Simulation summary

Task: estimate the r²SCAN result for the (011) surface of Rb2Si4O9 (P-1).
Answer: valence band maximum below the vacuum level 4.53 eV

Q: What does PBEsol give for the (111) surface of Sc2RhIr (P4/mmm)?
A: The WF is 4.11 eV.

Task: estimate the r²SCAN's bands fitted to HSE06's (with spin-orbit coupling) result for ordered Cd₀.₅Zn₀.₅Sb₂ (P2₁2₁2₁).
Answer: HSE06 band gap of the underlying bands, including spin–orbit coupling 1.14 eV

Task: estimate the r²SCAN result for CsBiO3 (Pm-3m).
Answer: RMS Fermi velocity vF,rms 2.57 10⁵ m/s, ωp,a 2.32 eV, b-axis plasma frequency 2.32 eV and c-axis plasma frequency 2.32 eV